Simulation summary

Task: estimate the hybrid DFT (HSE06) result for Zn substituting for Ni (next to 6 Co and 6 Ni) in Co3Ni3Cu4 [P3m1] (16.7% Zn doping).
Answer: electronic DOS in a window of about ±0.4 eV centered on the Fermi energy 0.316 states/eV per atom, spin polarisation near the Fermi level -26.91 %, total spin moment per cell 16.2 μB and maximum site-projected spin moment 2.173 μB

Q: What does DFT (PBEsol) give for Ba3LaFe2O9 [P-3m1]?
A: The electronic DOS in a window of about ±0.4 eV centered on the Fermi energy is 0.279 states/eV per atom, the spin polarisation near the Fermi level is -74.19 % and the maximum site-projected spin moment is 1.942 μB.

Q: What does MVS give for ordered Ta0.5Nb0.5V5 [C2/m]?
A: The electronic DOS in a window of about ±0.4 eV centered on the Fermi energy is 1.472 states/eV per atom.

Q: What does hybrid DFT (HSE06) give for Re substituting for Mn in MnAl6 [Cmcm] (1 in 4)?
A: The electronic DOS in a window of about ±0.4 eV centered on the Fermi energy is 0.209 states/eV per atom.

Task: estimate the DFT (r2SCAN) result for Mg5Rh6Si [Cmmm].
Answer: electronic DOS in a window of about ±0.4 eV centered on the Fermi energy 0.421 states/eV per atom

Q: What does DFT (r2SCAN) give for a neutral Mo vacancy in TiNbMo2N4 [P-6m2] (32-atom cell)?
A: The electronic DOS in a window of about ±0.4 eV centered on the Fermi energy is 0.365 states/eV per atom.

Task: estimate the HSEsol result for Fe substituting for Ir in SrCa2LaIr [P2/m] (1 in 6).
Answer: electronic DOS in a window of about ±0.4 eV centered on the Fermi energy 0.617 states/eV per atom, spin polarisation near the Fermi level -0.24 % and maximum site-projected spin moment 3.108 μB

Q: What does DFT (PBEsol) give for a neutral Ga vacancy defect in PtPdAgGa [P4mm] (32 atoms/cell)?
A: The electronic DOS in a window of about ±0.4 eV centered on the Fermi energy is 0.277 states/eV per atom.

Task: estimate the DFT (PBEsol) result for Ni substituting for Pt in Y3Pt2AuZn3 [P31m] (sublattice concentration 1/6).
Answer: electronic DOS in a window of about ±0.4 eV centered on the Fermi energy 0.647 states/eV per atom

Task: estimate the DFT-LDA result for AgCu2In4 [Fmm2].
Answer: electronic DOS in a window of about ±0.4 eV centered on the Fermi energy 0.380 states/eV per atom

Q: What does DFT (r2SCAN) give for Y2Zn6Ge3 [P31m]?
A: The electronic DOS in a window of about ±0.4 eV centered on the Fermi energy is 0.159 states/eV per atom.

Q: What does DFT (r2SCAN) give for the neutral C interstitial in LaRhAl4Si2 [P4/mmm] (32 atoms/cell)?
A: The electronic DOS in a window of about ±0.4 eV centered on the Fermi energy is 0.258 states/eV per atom.

Task: estimate the HISS result for a neutral Ni-on-Ga antisite defect in Sc2NiGa [P4/mmm] (32 atoms/cell).
Answer: electronic DOS in a window of about ±0.4 eV centered on the Fermi energy 0.433 states/eV per atom

Q: What does DFT (r2SCAN) give for As substituting for Pb in PtPb2 [I4/mcm] (1 in 16)?
A: The electronic DOS in a window of about ±0.4 eV centered on the Fermi energy is 0.468 states/eV per atom.

Q: What does SCAN give for Pd3Pb2Te2 [Pmmn]?
A: The electronic DOS in a window of about ±0.4 eV centered on the Fermi energy is 0.310 states/eV per atom.

Q: What does optPBE-vdW give for ScRh6P4 [P-6]?
A: The electronic DOS in a window of about ±0.4 eV centered on the Fermi energy is 0.478 states/eV per atom.

Q: What does rVV10 give for a neutral Nb vacancy (site 1 of 2) in PtTiNb2S8 [P3m1] (36-atom cell)?
A: The electronic DOS in a window of about ±0.4 eV centered on the Fermi energy is 0.444 states/eV per atom.

Q: What does DFT (r2SCAN) give for a neutral N vacancy defect (site 3 of 4) in HfZr6N7 [C2/m] (28 atoms/cell)?
A: The electronic DOS in a window of about ±0.4 eV centered on the Fermi energy is 0.320 states/eV per atom.

Q: What does BEEF-vdW give for a neutral Si vacancy defect in PdAl4Si [I4_1/amd] (48 atoms/cell)?
A: The electronic DOS in a window of about ±0.4 eV centered on the Fermi energy is 0.298 states/eV per atom.

Task: estimate the DFT (r2SCAN) result for Au4AgIn [C2/m].
Answer: electronic DOS in a window of about ±0.4 eV centered on the Fermi energy 0.283 states/eV per atom

Q: What does DFT (PBEsol) give for LaAg2Sn [P6_3/mmc]?
A: The electronic DOS in a window of about ±0.4 eV centered on the Fermi energy is 0.613 states/eV per atom.

Task: estimate the DFT (r2SCAN) result for Al substituting for Co in Co4PdSe8 [I-4m2] (1 in 8).
Answer: electronic DOS in a window of about ±0.4 eV centered on the Fermi energy 0.559 states/eV per atom

Q: What does BEEF-vdW give for Sr2SnGe2 [P4/mbm]?
A: The electronic DOS in a window of about ±0.4 eV centered on the Fermi energy is 0.468 states/eV per atom.

Task: estimate the DFT (r2SCAN) result for a neutral Te vacancy defect (site 3 of 3) in copper germanium telluride (Cu2GeTe3) [Fdd2] (24 atoms/cell).
Answer: electronic DOS in a window of about ±0.4 eV centered on the Fermi energy 0.349 states/eV per atom